La8Ta7SiO31F in No. 1; r²SCANh; net magnetization 0.0 μ_B/atom
Tm6Ni3Zn2 in I4/mmm; r²SCAN; enthalpy of formation -0.4 eV/atom
Li4CdGe2TeSe6 in No. 9; HSE06; calculated band gap 2.7 eV
B9C2N9 in No. 8; r²SCAN+rVV10; net magnetization 0.0 μ_B/atom
YGeTe3 in No. 12; r²SCAN; mass density 5.02 g cm⁻³; energy relative to the most stable decomposition products -12 meV/atom; energy of cohesion 3.85 eV/atom
La2ThScNi4 in Pm; r²SCAN; B_0 79 GPa
BaLaCuThS5(101) surface in No. 69; r²SCAN; specific surface energy 0.6 J m-2
Ca15OsO16 in Im-3m; r²SCAN; volume 13 A^3/atom
Ti9Si12Se2S in No. 44; r²SCAN; enthalpy of formation -0.8 eV/atom
MgZnSeS in No. 156; r²SCAN; B_0 62 GPa
BaAgSF in P4/nmm; r²SCAN+rVV10; mass density 5.95 g cm⁻³; energy relative to the most stable decomposition products -53 meV/atom; energy of cohesion 4.64 eV/atom
Na2Si2O5 in P2/c; r²SCAN+rVV10; shear modulus G 24 GPa; E 63 GPa [experimental value: Na2Si2O5 (amorphous): shear modulus 22.9 GPa, Young's modulus 60.3 GPa]
KInS2 in No. 19; r²SCAN+rVV10; net magnetization 0.0 μ_B/atom
MgAl3SnN5 in No. 82; r²SCAN; shear modulus G 98 GPa; E 248 GPa
Ir2Cu3 in No. 129; r²SCAN; volume 13 A^3/atom
Cd2Zn2PS2Br in No. 17; r²SCANh; net magnetization 0.0 μ_B/atom